First-principles data

formula & space group & functional & C$_{11}$ [GPa] & C$_{12}$ [GPa] & C$_{13}$ [GPa] & C$_{22}$ [GPa] & C$_{23}$ [GPa] & C$_{33}$ [GPa] \\
\hline
triclinic MnNbF$_{6}$ & P-1 & r2SCAN+U & 22.3 & -7.4 & 12.6 & 30.7 & 17.4 & 56.4 \\